Calculated properties

orthorhombic Nb3Pd (Cmmm) by DFT-r2SCAN → density 9.35 g/cm^3, energy above the lowest-energy combination of other phases 16 meV atom⁻¹, cohesion energy 6.02 eV atom⁻¹, DOS at the Fermi level 0.80 per eV per atom
harmunite (calcium ferrite) by DFT-HSE06 → theoretical band gap Eg 2.88 eV; vs measured: band gap 1.9 eV (orthorhombic)